When a surface Mo atom (bonded to H and 10 Mo, and to F of the adsorbate; level with the adsorbate-free surface's top heavy atom) beside reacted HF (split into F (on Mo) and H (on Mo)) on bare Mo(110) surface (areal coverage of 0.89 per square nanometer) is calculated with r2SCAN+rVV10 (remark: other products may be lower), the bond distance R(Mo–H) is 2.06 angstrom, the smallest bonded Mo–Mo distance is 2.63 angstrom, the max. Mo-Mo bond distance is 3.18 angstrom and the Mo(surface)-F(adsorbate) bond distance is 2.14 angstrom.